DFT results

optB88-vdW//rev-vdW-DF2 gives MoO2I2/Mo(111) (remark: the same calculation in rev-vdW-DF2 missed its lab check on binding energies; a bond is so stretched that an adsorbate may be little more than its pieces; some starts fell apart, so it may be short-lived) a harmonic free energy of adsorption at 10 Pa (200 °C) of -5.71 eV, a harmonic free energy of adsorption at 10 Pa (300 °C) of -5.42 eV and a harmonic free energy of adsorption at 10 Pa (400 °C) of -5.13 eV.